DFT results

## c-boron nitride, substitutional oxygen on the nitrogen site paired with hydrogen at an interstitial site, charge +1, spin 1/2, about C3v symmetry, nucleus: B with 4 N at 1.54 to 1.57 Å, 3.32 Å from the atom with the most spin, mean of 3 alike
r²SCAN on HSE06 geometries results
remark: this charge is never the stable one; in a test radical the isotropic part was over 25% off the all-electron value
isotropic hyperfine parameter a for ¹¹B: 15.7 MHz
b(¹¹B) (A∥ = a + 2b): 1.95 MHz